Simulation summary

Crystal	Case	Theory	Remark	Result
2H-phase WSe2 (P63/mmc) with 2.08% C-for-Se substitution (dopant concentration 6.7×10²⁰ cm⁻³)	layered crystal in bulk form, neutral dopant superlattice, r2SCAN+rVV10 cell parameters of the undoped host, SOC excluded	LAK on r2SCAN+rVV10 geometries	not checked against measurements; the valence band edge is ill-defined	calculated ⟨E⟩ − Ev of the impurity band in the bandgap 0.60 eV; calculated onset of the in-gap impurity band (VBM set to zero) 0.58 eV; calculated in-gap impurity band maximum above the valence band edge 0.65 eV; proportion of in-gap impurity band states occupied by electrons 0.0 %; C character of the in-gap impurity band 17 %; contribution from the neighbours of C to the impurity band in the band gap 10 %
3C-SiC (F-43m) with Mg on 1.56% of the C sites (7.6×10²⁰ cm⁻³)	periodic array of neutral dopants, at the undoped r2SCAN lattice, site symmetry 3m, no spin-orbit coupling	TASK on r2SCAN geometries	not checked against measurements; another form is close in energy, and other methods may prefer it	calculated ⟨E⟩ − Ev of the impurity band in the bandgap 1.43 eV; calculated onset of the in-gap impurity band (VBM set to zero) 1.17 eV; calculated in-gap impurity band maximum above the valence band edge 1.64 eV; proportion of in-gap impurity band states occupied by electrons 100 %; Mg character of the in-gap impurity band 4 %; contribution from the neighbours of Mg to the impurity band in the band gap 40 %
MgZnO2 (Pmc21) with 12.5% of the Zn sites occupied by Zr (2.6×10²¹ cm⁻³)	ordered alloy, neutral dopants in a periodic supercell, undoped r2SCAN lattice parameters, without SOC	HSE06 on r2SCAN geometries	not checked against measurements; the host is distorted throughout the cell; the valence band edge is ill-defined	calculated ⟨E⟩ − Ev of the impurity band in the bandgap 2.39 eV; calculated onset of the in-gap impurity band (VBM set to zero) 1.86 eV; calculated in-gap impurity band maximum above the valence band edge 2.54 eV; proportion of in-gap impurity band states occupied by electrons 100 %; Zr character of the in-gap impurity band 2 %; contribution from the neighbours of Zr to the impurity band in the band gap 2 %
MgZnO2 (Pmc21) with 12.5% of the Mg sites occupied by Zr (2.6×10²¹ cm⁻³)	ordered (non-random) alloy, ordered array of neutral dopants, undoped-host r2SCAN cell, site point group Cs, SOC off	r²SCAN	not checked against measurements; the host is distorted throughout the cell; another form is close in energy, and other methods may prefer it	calculated ⟨E⟩ − Ev of the impurity band in the bandgap 3.03 eV; calculated onset of the in-gap impurity band (VBM set to zero) 2.28 eV; calculated in-gap impurity band maximum above the valence band edge 3.27 eV; proportion of in-gap impurity band states occupied by electrons 100 %; Zr character of the in-gap impurity band 11 %; contribution from the neighbours of Zr to the impurity band in the band gap 17 %
rutile GeO2 (P42/mnm) doped with Ce on 2.08% of the Ge sites (7.5×10²⁰ cm⁻³)	neutral dopant superlattice, lattice fixed at the undoped r2SCAN value, D2h site, without SOC	LAK on r2SCAN geometries	not checked against measurements; another form is close in energy, and other methods may prefer it	calculated ⟨E⟩ − Ev of the impurity band in the bandgap 2.66 eV; calculated onset of the in-gap impurity band (VBM set to zero) 2.66 eV; calculated in-gap impurity band maximum above the valence band edge 2.66 eV; proportion of in-gap impurity band states occupied by electrons 0.0 %; Ce character of the in-gap impurity band 99 %; contribution from the neighbours of Ce to the impurity band in the band gap 0.0 %
Zn2SnO4 (P4122) with Ge on 6.25% of the Zn sites (1.5×10²¹ cm⁻³)	periodic array of neutral dopants, site beside 4 O, at the undoped r2SCAN lattice, site symmetry 2, no spin-orbit coupling	HSE06 on r2SCAN geometries	not checked against measurements; another form is close in energy, and other methods may prefer it	calculated ⟨E⟩ − Ev of the impurity band in the bandgap 2.30 eV; calculated onset of the in-gap impurity band (VBM set to zero) 1.87 eV; calculated in-gap impurity band maximum above the valence band edge 2.37 eV; proportion of in-gap impurity band states occupied by electrons 100 %; Ge character of the in-gap impurity band 31 %; contribution from the neighbours of Ge to the impurity band in the band gap 46 %